Simulation summary

IGZO (space group R3m, no. 160), point defect La_Ga by r2SCAN meta-GGA -> shortest La–O separation, defect charge +1 2.22 angstrom, La off-site displacement, q = +1 0.18 angstrom, shortest La–O separation, defect charge 0 2.22 angstrom, La off-site displacement, q = 0 0.11 angstrom
interstitial C at the asymmetric 48.9° grain boundary (1 -4 0)/(-10 -2 7) (Σ51) in bcc Mo, site ranked 3 of 123 from the most stable by a learned potential, 0.81 solute atoms per nm² by RPBE (remark: not checked against measurements) -> solute segregation energy with respect to the most stable solute site in bulk Mo (negative for attraction) -2.13 eV
Ti(NMe2)4 adsorbed on amorphous Si3N4 with 4.3 NH2 and 4.3 NH per nm², molecular adsorption, coverage 0.86 nm⁻² by r2SCAN+rVV10 (remark: not checked against measurements; partly dissociated, with a bond stretched by over 18%; one small patch, and a learned potential made the glass; the surface is metastable, as it has a lower form; a bond of the surface opens) -> binding energy to the surface (negative if bound) -1.29 eV
InAs (F-43m) with C on 3.7% of the As sites (6.6×10²⁰ cm⁻³), periodic array of neutral dopants, at the undoped r2SCAN+rVV10 lattice, no spin-orbit coupling by HSE06 on r2SCAN geometries (remark: this method missed its lab check) -> optical band gap widening 0.273 eV, hole optical effective mass 0.465 mₑ, ωp (unscreened) 1.40 eV
hydroxylated monoclinic-phase HfO2 (-111), OH site density 2.3 per nm² terminal plus 2.3 per nm² bridging, reaction O-H* + RuCp2 → O-Ru(C5H5)* + CpH (first ligand exchange), slab model with a 1.31 nm² lateral cell by HSE06-D3(BJ)//r2SCAN+rVV10 (remark: not checked against measurements; the reference surface relaxed to a lower form) -> E_ads of the unreacted molecule (negative = bound) -0.96 eV, reaction energy from separated reactants to separated products 2.14 eV, energy of reaction from isolated reactants to isolated products, at the best site identified 0.75 eV, pre-desorption reaction energy, from separated reactants to adsorbed products 0.63 eV, E_des of the gaseous product 1.51 eV
Rh (space group Fm-3m), free-standing 1.32 nm thick (111) film, 6 atomic layers, 300 K, current along [1-21] by RPBE on rescaled r2SCAN geometries (remark: not checked against measurements; functionals differ widely on its moments) -> ballistic electrical conductance per unit width with a rigid -0.2 eV shift of the Fermi level 33.5 G₀/nm, ballistic electrical conductance per unit width with a rigid -0.1 eV shift of the Fermi level 33.0 G₀/nm, ballistic electrical conductance per unit width with a rigid +0.1 eV shift of the Fermi level 29.2 G₀/nm, ballistic electrical conductance per unit width with a rigid +0.2 eV shift of the Fermi level 29.4 G₀/nm
a free-standing (-111) film of 6 cation layers cut from monoclinic (P21/c) HfO2, bare, doped with 1 Y for Hf and 1 interstitial H per 44 Å² cell, dopants in the second cation layer by LDA on r2SCAN+rVV10 geometries (remark: the same calculation in r2SCAN+rVV10 missed its lab check) -> E_seg (vs. film center, negative = favorable) 0.003 eV per Y
[Ru(C2H6NO)(H2O)4]2+ in water, octahedral, doublet, ligand bound by 1 alcohol O and 1 amine N; ligand, in any protonation state: ethanolamine by ωB97M-V/SMD//B3LYP-D4 with no outer waters -> highest occupied molecular orbital (HOMO) energy -9.405 eV, lowest unoccupied MO energy (orbital may be spatially diffuse) -0.672 eV, gas-to-solution transfer energy (continuum solvent model) -924.6 kJ mol⁻¹, electric dipole moment μ (centre-of-mass origin) 11.48 D